Relaxed structures from a DFT study of these cases:
- tris(acetylacetonato)ruthenium adsorbed on a full inhibitor layer of bis(dimethylamino)dimethylsilane (bound by SiMe2(NMe2)2 → SiC6H17N2* + ½ H2; 1.9 per nm²) on bare Ru(0001)
- the reaction Ru(acac)3 → C15H20O6Ru* + H* (by C-H scission; Ru(acac)3 = tris(acetylacetonato)ruthenium) at a full inhibitor layer of bis(dimethylamino)dimethylsilane (bound by SiMe2(NMe2)2 → SiC6H17N2* + ½ H2; 1.9 per nm²) on bare Ru(0001)
- the reaction [C6H17N2Si]* + Ru(acac)3 → acac* + [C6H17N2Si]Ru(acac)2* (Ru(acac)3 = tris(acetylacetonato)ruthenium) at a full inhibitor layer of bis(dimethylamino)dimethylsilane (bound by SiMe2(NMe2)2 → SiC6H17N2* + ½ H2; 1.9 per nm²) on bare Ru(0001)
- the reaction Ru(acac)3 → Ru(acac)2* + acac* (Ru(acac)3 = tris(acetylacetonato)ruthenium) at a full inhibitor layer of bis(dimethylamino)dimethylsilane (bound by SiMe2(NMe2)2 → SiC6H17N2* + ½ H2; 1.9 per nm²) on bare Ru(0001)
- tris(acetylacetonato)ruthenium adsorbed on a full inhibitor layer of bis(dimethylamino)dimethylsilane (bound by SiMe2(NMe2)2 → SiC6H17N2* + ½ H2; 1.9 per nm²), less one molecule per cell, on bare Ru(0001)
- the reaction Ru(acac)3 → C15H20O6Ru* + H* (by C-H scission; Ru(acac)3 = tris(acetylacetonato)ruthenium) at a full inhibitor layer of bis(dimethylamino)dimethylsilane (bound by SiMe2(NMe2)2 → SiC6H17N2* + ½ H2; 1.9 per nm²), less one molecule per cell, on bare Ru(0001)
- the reaction Ru(acac)3 → Ru(acac)2* + acac* (Ru(acac)3 = tris(acetylacetonato)ruthenium) at a full inhibitor layer of bis(dimethylamino)dimethylsilane (bound by SiMe2(NMe2)2 → SiC6H17N2* + ½ H2; 1.9 per nm²), less one molecule per cell, on bare Ru(0001)

They can include metastable forms and reference structures, such as a clean host or a free molecule. Learned potentials proposed many of the starting structures, and made any amorphous part.

A slab (C33H72N6O6Ru101Si3, net moment 0.6 μB), relaxed in r2SCAN+rVV10 with the first 50 atoms held:
221
Lattice="13.485 0 0 -6.7425 11.6784 0 0 0 32.5" pbc="T T F"
Ru 0 1.557 6
Ru 2.697 1.557 6
Ru 5.394 1.557 6
Ru 8.091 1.557 6
Ru 10.788 1.557 6
Ru -1.349 3.893 6
Ru 1.348 3.893 6
Ru 4.045 3.893 6
Ru 6.742 3.893 6
Ru 9.439 3.893 6
Ru -2.697 6.229 6
Ru 0 6.229 6
Ru 2.697 6.229 6
Ru 5.394 6.229 6
Ru 8.091 6.229 6
Ru -4.046 8.564 6
Ru -1.349 8.564 6
Ru 1.348 8.564 6
Ru 4.045 8.564 6
Ru 6.742 8.564 6
Ru -5.394 10.9 6
Ru -2.697 10.9 6
Ru 0 10.9 6
Ru 2.697 10.9 6
Ru 5.394 10.9 6
Ru 1.348 0.779 8.126
Ru 4.045 0.779 8.126
Ru 6.742 0.779 8.126
Ru 9.439 0.779 8.126
Ru 12.136 0.779 8.126
Ru 0 3.114 8.126
Ru 2.697 3.114 8.126
Ru 5.394 3.114 8.126
Ru 8.091 3.114 8.126
Ru 10.788 3.114 8.126
Ru -1.349 5.45 8.126
Ru 1.348 5.45 8.126
Ru 4.045 5.45 8.126
Ru 6.742 5.45 8.126
Ru 9.439 5.45 8.126
Ru -2.697 7.786 8.126
Ru 0 7.786 8.126
Ru 2.697 7.786 8.126
Ru 5.394 7.786 8.126
Ru 8.091 7.786 8.126
Ru -4.046 10.121 8.126
Ru -1.349 10.121 8.126
Ru 1.348 10.121 8.126
Ru 4.045 10.121 8.126
Ru 6.742 10.121 8.126
Ru 5.395 1.555 10.245
Ru 8.087 1.554 10.244
Ru 10.799 1.56 10.247
Ru 4.065 3.894 10.249
Ru -2.704 6.229 10.247
Ru 2.7 6.226 10.231
Ru 5.401 6.221 10.24
Ru -1.348 8.587 10.223
Ru 6.745 8.575 10.25
Ru -2.687 10.905 10.25
Ru 2.699 10.905 10.235
Ru -0.014 1.567 10.277
Ru 2.689 1.559 10.251
Ru -1.339 3.883 10.251
Ru 1.343 3.891 10.257
Ru 6.736 3.897 10.264
Ru 9.444 3.895 10.251
Ru 0.004 6.238 10.263
Ru 8.087 6.222 10.25
Ru 4.042 8.548 10.252
Ru -4.046 8.563 10.251
Ru 1.352 8.551 10.263
Ru -5.403 10.906 10.253
Ru -0.011 10.901 10.27
Ru 5.393 10.919 10.26
Ru 4.027 0.749 12.286
Ru 6.738 0.741 12.285
Ru 1.377 0.78 12.29
Ru 9.4 0.793 12.272
Ru 2.702 3.096 12.261
Ru 8.105 3.111 12.264
Ru 10.749 3.158 12.327
Ru 4.011 5.443 12.304
Ru -1.35 5.459 12.267
Ru 1.354 5.5 12.271
Ru 9.429 5.473 12.282
Ru -2.685 7.79 12.314
Ru -0.025 7.791 12.329
Ru 5.416 7.782 12.28
Ru 8.109 7.8 12.288
Ru 1.353 10.136 12.296
Ru 4.051 10.089 12.272
Ru 6.749 10.133 12.299
Ru -4.073 10.156 12.306
Ru 12.1 0.793 12.384
Ru 0.033 3.142 12.398
Ru 5.409 3.065 12.359
Ru 6.748 5.468 12.375
Ru 2.7 7.824 12.365
Ru -1.37 10.118 12.41
H 8.074 9.345 13.368
H -2.285 7.916 14.135
C -1.465 8.753 14.071
C 2.889 9.075 14.121
H 3.75 9.838 14.085
H 1.955 9.716 14.217
H -0.516 8.157 14.299
C 10.499 3.441 14.436
C 3.656 5.189 14.39
H 5.162 7.335 14.351
H 9.707 0.632 14.462
N 5.51 2.934 14.6
H 7.623 2.861 14.616
H 2.901 4.414 14.561
H -0.94 5.244 14.591
N 6.544 5.718 14.628
N 11.851 0.845 14.661
H 3.482 2.341 14.663
N -0.036 3.314 14.704
H 6.867 7.81 14.708
H 0.371 0.187 14.85
H 6.817 1.294 14.773
H 9.58 2.983 14.813
H 10.486 4.489 14.755
H 0.818 5.251 14.811
H 4.649 1.025 14.856
H 1.475 1.843 14.906
H 3.27 6.097 14.862
H 8.543 6.26 14.938
C 6.074 7.093 14.932
H 5.898 10.598 14.995
C 4.428 2.068 15.121
C 6.773 2.349 15.073
Si 5.211 4.624 15.14
C -0.107 4.738 15.096
C 10.516 0.425 15.188
Si 11.902 2.555 15.177
H 8.209 4.563 15.282
H -4.391 9.103 15.339
H -3.987 10.812 15.279
C 6.132 11.632 15.26
C 7.812 5.568 15.369
H 3.789 11.05 15.434
C 1.083 2.696 15.458
H 1.334 7.443 15.528
C 3.113 8.604 15.538
H 1.88 3.425 15.584
H -2.759 6.626 15.596
H 0.714 9.973 15.605
Si -1.985 9.393 15.779
C -3.783 9.878 15.812
H 5.796 7.208 15.986
H 10.261 0.941 16.12
O 4.173 9.038 16.114
H 4.349 2.138 16.212
H 6.864 2.406 16.168
H -0.244 4.85 16.177
C 2.15 7.787 16.153
H 0.852 11.582 16.32
H 12.878 0.022 16.35
H 7.67 5.816 16.427
C 0.382 10.597 16.431
N -1.061 10.703 16.412
H 0.775 2.377 16.461
C -2.674 6.873 16.657
H -4.128 9.967 16.846
N -1.787 8.008 16.857
C 5.19 4.587 17.016
H -3.691 7.057 17.04
C 11.837 2.575 17.075
H -2.286 5.984 17.174
H 5.645 0.847 17.445
H 10.815 2.799 17.392
H 4.274 4.099 17.36
H 5.183 5.596 17.434
H 0.186 6.536 17.419
H 0.771 10.157 17.359
H -2.635 11.653 17.433
H 12.12 1.628 17.544
H -1.015 3.356 17.502
H 6.033 4.053 17.464
C 2.158 7.371 17.487
C -1.554 11.529 17.494
H 1.366 0.24 17.683
H 1.481 5.363 17.75
H 8.909 1.242 17.883
C 1.127 6.381 17.948
O 3.14 10.621 18.097
Ru 4.434 9.084 18.168
O 5.863 10.508 18.151
O 5.803 7.591 18.311
C -1.672 8.311 18.276
O 2.986 7.73 18.392
H -0.839 8.989 18.461
H -1.312 11.119 18.488
H 7.518 5.734 18.584
C 7.05 10.296 18.576
H -2.587 8.76 18.701
C -5.583 11.531 18.686
H -1.478 7.391 18.837
C 6.968 7.8 18.781
C 8.754 0.85 18.889
C 7.588 9.052 18.916
H 7.707 0.54 18.96
H 0.979 6.481 19.023
C 2.909 11.342 19.125
H 0.612 0.627 19.228
H -4.634 11.336 19.183
C 7.703 6.576 19.252
H 8.775 6.746 19.346
H -4.886 9.05 19.302
H 8.932 1.638 19.62
H 7.307 6.296 20.233
O 4.645 9.114 20.151
C 3.365 11.105 20.428
C 4.147 10.034 20.877
H 9.788 0.137 21.179
C 4.456 9.903 22.343
H 5.538 9.881 22.487
H 4.066 8.952 22.709
H 4.029 10.715 22.929

A slab (C18H51N6Ru100Si3), relaxed in r2SCAN+rVV10 with the first 50 atoms held:
178
Lattice="13.485 0 0 -6.7425 11.6784 0 0 0 25" pbc="T T F"
Ru 0 1.557 6
Ru 2.697 1.557 6
Ru 5.394 1.557 6
Ru 8.091 1.557 6
Ru 10.788 1.557 6
Ru -1.349 3.893 6
Ru 1.348 3.893 6
Ru 4.045 3.893 6
Ru 6.742 3.893 6
Ru 9.439 3.893 6
Ru -2.697 6.229 6
Ru 0 6.229 6
Ru 2.697 6.229 6
Ru 5.394 6.229 6
Ru 8.091 6.229 6
Ru -4.046 8.564 6
Ru -1.349 8.564 6
Ru 1.348 8.564 6
Ru 4.045 8.564 6
Ru 6.742 8.564 6
Ru -5.394 10.9 6
Ru -2.697 10.9 6
Ru 0 10.9 6
Ru 2.697 10.9 6
Ru 5.394 10.9 6
Ru 1.348 0.779 8.126
Ru 4.045 0.779 8.126
Ru 6.742 0.779 8.126
Ru 9.439 0.779 8.126
Ru 12.136 0.779 8.126
Ru 0 3.114 8.126
Ru 2.697 3.114 8.126
Ru 5.394 3.114 8.126
Ru 8.091 3.114 8.126
Ru 10.788 3.114 8.126
Ru -1.349 5.45 8.126
Ru 1.348 5.45 8.126
Ru 4.045 5.45 8.126
Ru 6.742 5.45 8.126
Ru 9.439 5.45 8.126
Ru -2.697 7.786 8.126
Ru 0 7.786 8.126
Ru 2.697 7.786 8.126
Ru 5.394 7.786 8.126
Ru 8.091 7.786 8.126
Ru -4.046 10.121 8.126
Ru -1.349 10.121 8.126
Ru 1.348 10.121 8.126
Ru 4.045 10.121 8.126
Ru 6.742 10.121 8.126
Ru 2.692 1.556 10.248
Ru 5.394 1.561 10.247
Ru 8.087 1.555 10.238
Ru 2.705 6.221 10.249
Ru -1.348 8.582 10.216
Ru 6.745 8.567 10.249
Ru -5.398 10.905 10.238
Ru -0.013 10.897 10.249
Ru 2.698 10.901 10.244
Ru 5.393 10.902 10.245
Ru -0.009 1.561 10.27
Ru 10.802 1.56 10.254
Ru -1.343 3.881 10.254
Ru 1.344 3.888 10.258
Ru 4.057 3.891 10.26
Ru 6.728 3.901 10.273
Ru 9.444 3.892 10.255
Ru -2.701 6.227 10.257
Ru 0.002 6.234 10.258
Ru 5.399 6.219 10.252
Ru 8.086 6.224 10.251
Ru -4.045 8.561 10.254
Ru 1.346 8.56 10.26
Ru 4.043 8.565 10.257
Ru -2.687 10.903 10.25
Ru 6.747 0.732 12.282
Ru 1.394 0.771 12.283
Ru 4.041 0.752 12.291
Ru 9.4 0.761 12.265
Ru 2.684 3.087 12.275
Ru 8.099 3.109 12.266
Ru -1.358 5.441 12.282
Ru 1.352 5.476 12.275
Ru 4.015 5.46 12.348
Ru 9.442 5.471 12.284
Ru -2.699 7.787 12.329
Ru 0.008 7.792 12.334
Ru 2.68 7.798 12.294
Ru 5.386 7.824 12.274
Ru 8.118 7.816 12.278
Ru -4.086 10.144 12.289
Ru 1.382 10.136 12.295
Ru 4.024 10.085 12.287
Ru 6.762 10.095 12.281
Ru 12.136 0.729 12.372
Ru 0.018 3.125 12.399
Ru 5.397 3.087 12.377
Ru 10.74 3.114 12.352
Ru 6.77 5.491 12.386
Ru -1.353 10.122 12.395
C -1.379 8.692 14.008
H -2.242 7.908 14.154
H -0.439 8.063 14.24
H 7.629 2.808 14.541
C 10.448 3.017 14.489
H -1.317 5.05 14.55
C 3.824 5.525 14.495
H 5.553 7.551 14.533
N 12.114 0.559 14.642
N 5.528 3.052 14.644
N -0.136 3.271 14.699
N 6.736 5.764 14.672
H 7.307 7.796 14.706
H 4.193 10.479 14.702
H 0.726 0.204 14.755
H 10.002 0.3 14.777
H 4.532 1.218 14.836
H 6.708 1.329 14.838
H 9.574 2.431 14.792
H 2.926 5.008 14.839
H 0.427 5.306 14.801
H 3.717 6.558 14.846
H 6.459 10.448 14.821
H 3.477 2.634 14.898
H 10.317 4.022 14.903
H 8.803 6.061 14.871
H 0.993 9.958 14.87
C 6.461 7.174 15.026
H 1.435 1.917 15.133
C 6.771 2.397 15.077
H 1.871 3.62 15.104
C -0.424 4.673 15.074
H -4.137 9.62 15.104
C 4.178 11.499 15.118
C 4.435 2.241 15.219
Si 11.945 2.265 15.18
H 8.288 4.408 15.202
Si 5.329 4.766 15.176
C 6.535 11.492 15.16
C 8.018 5.448 15.331
H -3.466 11.223 15.273
C 1.102 2.914 15.408
Si -1.741 9.485 15.686
C -3.454 10.225 15.714
H 1.308 11.497 15.674
C 0.866 10.502 15.813
H 6.333 7.294 16.113
H 6.935 2.508 16.159
H -0.598 4.77 16.155
H -2.624 6.395 16.22
N -0.53 10.615 16.169
H 4.172 11.421 16.215
H 4.491 2.211 16.317
H 6.564 11.499 16.259
H 7.973 5.68 16.404
H 0.978 2.985 16.498
H -3.771 7.696 16.56
H 1.461 9.986 16.586
H -0.073 6.948 16.694
H -3.852 10.272 16.732
C -2.834 7.245 16.893
N -1.776 8.233 16.908
C 11.941 2.216 17.067
C 5.366 4.719 17.062
H 6.495 0.602 17.416
H 11.014 1.752 17.414
H 4.449 4.262 17.441
C -0.521 7.686 17.382
C -0.722 11.292 17.437
H -0.714 1.672 17.522
H -1.536 3.23 17.475
H 6.211 4.175 17.492
H 5.394 5.736 17.462
H 0.208 8.484 17.527
H -1.785 11.434 17.643
H -2.996 6.835 17.898
H -0.667 7.185 18.347
H -0.288 10.735 18.284

A slab (C27H55N4O6Ru101Si2, net moment 0.8 μB), relaxed in r2SCAN+rVV10 with the first 50 atoms held:
195
Lattice="13.485 0 0 -6.7425 11.6784 0 0 0 30" pbc="T T F"
Ru 0 1.557 6
Ru 2.697 1.557 6
Ru 5.394 1.557 6
Ru 8.091 1.557 6
Ru 10.788 1.557 6
Ru -1.349 3.893 6
Ru 1.348 3.893 6
Ru 4.045 3.893 6
Ru 6.742 3.893 6
Ru 9.439 3.893 6
Ru -2.697 6.229 6
Ru 0 6.229 6
Ru 2.697 6.229 6
Ru 5.394 6.229 6
Ru 8.091 6.229 6
Ru -4.046 8.564 6
Ru -1.349 8.564 6
Ru 1.348 8.564 6
Ru 4.045 8.564 6
Ru 6.742 8.564 6
Ru -5.394 10.9 6
Ru -2.697 10.9 6
Ru 0 10.9 6
Ru 2.697 10.9 6
Ru 5.394 10.9 6
Ru 1.348 0.779 8.126
Ru 4.045 0.779 8.126
Ru 6.742 0.779 8.126
Ru 9.439 0.779 8.126
Ru 12.136 0.779 8.126
Ru 0 3.114 8.126
Ru 2.697 3.114 8.126
Ru 5.394 3.114 8.126
Ru 8.091 3.114 8.126
Ru 10.788 3.114 8.126
Ru -1.349 5.45 8.126
Ru 1.348 5.45 8.126
Ru 4.045 5.45 8.126
Ru 6.742 5.45 8.126
Ru 9.439 5.45 8.126
Ru -2.697 7.786 8.126
Ru 0 7.786 8.126
Ru 2.697 7.786 8.126
Ru 5.394 7.786 8.126
Ru 8.091 7.786 8.126
Ru -4.046 10.121 8.126
Ru -1.349 10.121 8.126
Ru 1.348 10.121 8.126
Ru 4.045 10.121 8.126
Ru 6.742 10.121 8.126
Ru 2.69 1.556 10.248
Ru 8.087 1.555 10.239
Ru 5.398 6.221 10.247
Ru -1.349 8.569 10.241
Ru 1.347 8.564 10.25
Ru 6.746 8.571 10.248
Ru -5.396 10.904 10.243
Ru 2.695 10.897 10.245
Ru 5.393 10.904 10.247
Ru -0.009 1.562 10.273
Ru 5.394 1.559 10.251
Ru 10.801 1.56 10.251
Ru -1.342 3.884 10.255
Ru 1.343 3.888 10.257
Ru 4.056 3.889 10.258
Ru 6.731 3.898 10.27
Ru 9.446 3.893 10.251
Ru -2.696 6.229 10.257
Ru -0.004 6.23 10.255
Ru 2.701 6.225 10.254
Ru 8.089 6.23 10.255
Ru -4.043 8.566 10.252
Ru 4.042 8.567 10.259
Ru -2.694 10.902 10.252
Ru -0.004 10.897 10.251
Ru 6.753 0.734 12.287
Ru 1.385 0.765 12.288
Ru 4.033 0.755 12.291
Ru 9.399 0.758 12.266
Ru 2.685 3.088 12.275
Ru 8.101 3.112 12.268
Ru 10.744 3.122 12.345
Ru -1.36 5.488 12.293
Ru 1.34 5.484 12.279
Ru 4.011 5.455 12.332
Ru 9.449 5.479 12.288
Ru -2.689 7.792 12.307
Ru -0.002 7.793 12.302
Ru 2.66 7.803 12.298
Ru 5.386 7.818 12.282
Ru 8.136 7.824 12.284
Ru -4.047 10.129 12.304
Ru -1.348 10.117 12.303
Ru 1.34 10.117 12.305
Ru 4.024 10.089 12.286
Ru 6.759 10.109 12.286
Ru 12.126 0.736 12.378
Ru 0.015 3.126 12.407
Ru 5.399 3.083 12.378
Ru 6.765 5.482 12.366
H 5.5 7.528 14.411
C 10.446 3.096 14.476
C 3.795 5.476 14.468
N 12.009 0.581 14.624
H 7.623 2.797 14.602
N 5.522 3.041 14.643
H -1.244 5.069 14.646
N 6.708 5.754 14.592
H 7.271 7.796 14.605
H 4.003 10.561 14.631
H 9.87 0.422 14.693
N -0.131 3.242 14.714
H 4.488 1.218 14.83
H 6.706 1.313 14.844
H 9.552 2.551 14.792
H 2.915 4.92 14.797
H 0.507 5.257 14.829
H 3.65 6.498 14.834
H 6.277 10.422 14.83
H 0.593 0.15 14.878
H 3.463 2.65 14.867
H 10.357 4.112 14.873
H 8.759 6.122 14.898
C 6.42 7.172 14.915
H -4.118 10.589 14.926
H 1.444 1.855 15.01
C 6.751 2.378 15.106
H 8.284 4.437 15.141
C -0.352 4.648 15.13
C 4.021 11.578 15.053
C 4.411 2.246 15.205
Si 11.908 2.287 15.184
H 1.858 3.551 15.247
Si 5.32 4.763 15.164
C 6.367 11.454 15.201
C 7.976 5.463 15.295
C 1.088 2.801 15.413
H -2.601 10.534 15.803
H 3.761 8.585 15.867
C -3.673 10.681 15.931
H 6.267 7.33 15.989
H 3.981 11.486 16.147
H 6.88 2.469 16.194
H -0.472 4.731 16.22
H 2.858 0.008 16.297
H 4.447 2.225 16.303
H 6.322 11.422 16.295
H 7.861 5.66 16.365
H -2.758 8.26 16.389
H 0.93 2.714 16.496
H -2.77 5.914 16.776
C -4.277 9.669 16.85
C 3.466 8.503 16.918
C 5.381 4.778 17.042
C -3.667 8.406 16.96
H 2.509 9.005 17.045
C 11.873 2.21 17.066
H 3.347 7.439 17.133
H 10.919 1.782 17.385
H 4.445 4.385 17.446
H 5.482 5.804 17.41
O -5.342 10.032 17.444
H -0.821 1.607 17.518
H -1.561 3.212 17.499
H 6.199 4.202 17.481
C -3.328 6.049 17.703
C -4.142 7.315 17.681
O 5.673 8.503 17.712
C 4.541 9.077 17.798
H 9.515 5.187 17.883
O 8.254 7.274 18.361
H -2.609 6.103 18.526
C 4.245 10.184 18.61
H 3.228 10.551 18.579
Ru 7.271 8.94 18.893
C 5.14 10.873 19.435
O 6.374 10.594 19.601
H 10.384 0.662 19.971
O -4.626 9.387 20.012
H 12.07 1.222 20.073
C 11.401 0.375 20.229
O 6.363 7.847 20.298
C -4.437 8.877 21.166
H -2.316 9.085 21.156
H 11.442 0.125 21.292
C 6.924 7.558 21.406
H 5.84 5.758 21.749
C 8.18 8.005 21.837
C -3.153 9.298 21.823
H -3.169 10.379 21.98
C 6.111 6.662 22.297
H 5.179 7.165 22.564
H 8.503 7.663 22.811
H -2.994 8.802 22.777
H 6.642 6.39 23.207

A slab (C27H55N4O6Ru101Si2, net moment 0.8 μB), relaxed in r2SCAN+rVV10 with the first 50 atoms held:
195
Lattice="13.485 0 0 -6.7425 11.6784 0 0 0 30" pbc="T T F"
Ru 0 1.557 6
Ru 2.697 1.557 6
Ru 5.394 1.557 6
Ru 8.091 1.557 6
Ru 10.788 1.557 6
Ru -1.349 3.893 6
Ru 1.348 3.893 6
Ru 4.045 3.893 6
Ru 6.742 3.893 6
Ru 9.439 3.893 6
Ru -2.697 6.229 6
Ru 0 6.229 6
Ru 2.697 6.229 6
Ru 5.394 6.229 6
Ru 8.091 6.229 6
Ru -4.046 8.564 6
Ru -1.349 8.564 6
Ru 1.348 8.564 6
Ru 4.045 8.564 6
Ru 6.742 8.564 6
Ru -5.394 10.9 6
Ru -2.697 10.9 6
Ru 0 10.9 6
Ru 2.697 10.9 6
Ru 5.394 10.9 6
Ru 1.348 0.779 8.126
Ru 4.045 0.779 8.126
Ru 6.742 0.779 8.126
Ru 9.439 0.779 8.126
Ru 12.136 0.779 8.126
Ru 0 3.114 8.126
Ru 2.697 3.114 8.126
Ru 5.394 3.114 8.126
Ru 8.091 3.114 8.126
Ru 10.788 3.114 8.126
Ru -1.349 5.45 8.126
Ru 1.348 5.45 8.126
Ru 4.045 5.45 8.126
Ru 6.742 5.45 8.126
Ru 9.439 5.45 8.126
Ru -2.697 7.786 8.126
Ru 0 7.786 8.126
Ru 2.697 7.786 8.126
Ru 5.394 7.786 8.126
Ru 8.091 7.786 8.126
Ru -4.046 10.121 8.126
Ru -1.349 10.121 8.126
Ru 1.348 10.121 8.126
Ru 4.045 10.121 8.126
Ru 6.742 10.121 8.126
Ru 2.691 1.556 10.248
Ru 8.087 1.555 10.24
Ru 5.399 6.221 10.248
Ru -1.349 8.568 10.241
Ru 1.347 8.564 10.249
Ru 6.747 8.571 10.248
Ru -5.396 10.904 10.244
Ru 2.695 10.897 10.244
Ru 5.394 10.905 10.248
Ru -0.009 1.561 10.274
Ru 5.394 1.559 10.251
Ru 10.801 1.559 10.251
Ru -1.342 3.884 10.255
Ru 1.343 3.888 10.256
Ru 4.057 3.89 10.258
Ru 6.732 3.898 10.27
Ru 9.446 3.893 10.251
Ru -2.696 6.229 10.256
Ru -0.004 6.23 10.255
Ru 2.702 6.225 10.254
Ru 8.089 6.23 10.255
Ru -4.043 8.566 10.252
Ru 4.042 8.567 10.259
Ru -2.694 10.902 10.251
Ru -0.004 10.897 10.25
Ru 6.753 0.734 12.286
Ru 1.384 0.764 12.289
Ru 4.033 0.755 12.291
Ru 9.399 0.758 12.267
Ru 2.687 3.087 12.274
Ru 8.103 3.112 12.268
Ru 10.745 3.125 12.345
Ru -1.36 5.488 12.292
Ru 1.34 5.484 12.279
Ru 4.011 5.453 12.331
Ru 9.449 5.478 12.288
Ru -2.688 7.791 12.306
Ru -0.002 7.793 12.301
Ru 2.66 7.803 12.297
Ru 5.386 7.817 12.283
Ru 8.136 7.824 12.283
Ru -4.047 10.129 12.305
Ru -1.347 10.116 12.303
Ru 1.34 10.116 12.305
Ru 4.024 10.088 12.285
Ru 6.759 10.11 12.287
Ru 12.125 0.738 12.38
Ru 0.016 3.126 12.407
Ru 5.4 3.082 12.378
Ru 6.765 5.482 12.368
H 5.468 7.518 14.404
C 10.456 3.129 14.477
C 3.788 5.457 14.466
N 11.985 0.591 14.627
H 7.639 2.832 14.597
N 5.534 3.037 14.641
N 6.701 5.76 14.592
H 7.236 7.809 14.603
H 3.95 10.594 14.631
H 9.843 0.47 14.668
N -0.116 3.233 14.712
H -1.201 5.077 14.671
H 4.53 1.199 14.832
H 6.749 1.328 14.832
H 9.557 2.6 14.804
H 2.916 4.884 14.79
H 0.553 5.237 14.831
H 3.626 6.474 14.838
H 0.558 0.12 14.911
H 3.482 2.614 14.877
H 10.385 4.149 14.866
H 8.744 6.161 14.912
C 6.393 7.175 14.91
H 6.215 10.414 14.852
H -4.101 10.581 14.928
H 1.443 1.822 14.978
C 3.98 11.614 15.044
C 6.775 2.393 15.099
C -0.311 4.64 15.14
C 4.438 2.225 15.208
Si 11.909 2.3 15.182
H 8.297 4.47 15.152
Si 5.319 4.758 15.161
C 6.321 11.444 15.221
H 1.876 3.507 15.252
C 7.969 5.49 15.304
C 1.098 2.763 15.402
H 3.685 8.614 15.844
H -2.584 10.5 15.808
C -3.653 10.669 15.933
H 6.233 7.334 15.983
H 3.921 11.532 16.138
H 6.904 2.481 16.187
H -0.413 4.715 16.232
H 2.898 0.003 16.291
H 4.481 2.203 16.307
H 6.259 11.418 16.314
H 7.844 5.686 16.372
H 0.939 2.655 16.483
H -2.75 8.256 16.482
C 3.418 8.489 16.899
C -4.283 9.676 16.856
C 5.379 4.772 17.039
H -2.697 5.975 16.978
C -3.677 8.416 17.017
C 11.873 2.227 17.064
H 3.351 7.414 17.084
H 2.442 8.943 17.059
H 10.914 1.809 17.383
H 4.446 4.371 17.443
H 5.471 5.798 17.41
O -5.367 10.052 17.405
H -0.827 1.617 17.518
H -1.55 3.23 17.494
H 6.202 4.203 17.479
C -4.184 7.343 17.743
O 5.632 8.55 17.673
C -3.385 6.071 17.818
C 4.482 9.087 17.774
H 9.439 5.205 17.861
O 8.189 7.323 18.388
C 4.164 10.181 18.596
H 3.135 10.513 18.585
H -2.801 6.076 18.744
Ru 7.205 9.008 18.868
C 5.053 10.907 19.392
O 6.303 10.675 19.523
H 11.883 1.291 19.934
H 10.243 0.606 20.007
O -4.717 9.493 20.008
C 11.298 0.404 20.183
O 6.252 7.973 20.285
H 11.452 0.207 21.246
C -4.605 9.099 21.217
H -2.483 9.268 21.333
C 6.745 7.796 21.449
H 5.756 5.971 21.918
C 7.965 8.301 21.915
C -3.359 9.576 21.907
H -3.357 10.668 21.929
C 5.891 6.96 22.36
H 4.9 7.41 22.441
H 8.225 8.057 22.936
H -3.277 9.197 22.923
H 6.323 6.855 23.352
